Computed values

Crystal, Method, Remark, Result
the reaction SiHCl3* → SiCl3* + H* on Ni-terminated δ-Ni2Si(100) (axes b < a < c), r2SCAN+rVV10//rev-vdW-DF2, the same calculation in rev-vdW-DF2 missed its lab check; it probably has a faster way to split, energy barrier for the surface reaction from the adsorbed initial state 0.06 eV; energy of the activated complex relative to the reactant in the gas phase -1.75 eV
SiCl3OC(CH3)(CHC(CH3)(O))(ads) → SiCl2OC(CH3)(CHC(CH3)(O))(ads) + Cl(ads) on CoSi(100) (Co/Si-terminated), r2SCAN+rVV10//rev-vdW-DF2, "the same calculation in rev-vdW-DF2 missed its lab check; a lower, chelated state may have been missed; the slab's lower magnetic state isn't used", energy barrier for the surface reaction from the adsorbed initial state 0.74 eV
the reaction PF3* → PF2* + F* on Si-terminated hexagonal MoSi2(10-11), r2SCAN+rVV10//rev-vdW-DF2, the same calculation in rev-vdW-DF2 missed its lab check, energy barrier for the surface reaction from the adsorbed initial state 0.48 eV; energy of the activated complex relative to the reactant in the gas phase -0.89 eV
"F-transfer step from adsorbed SiHF to the Ru(0001) surface, SiHF* → SiH* + F*", RPBE//rev-vdW-DF2, "a bond is so stretched that an adsorbate may be little more than its pieces; the barrier may be far too high, as the path may not begin at the reactant's lowest pose", energy barrier for the surface reaction from the adsorbed initial state 1.58 eV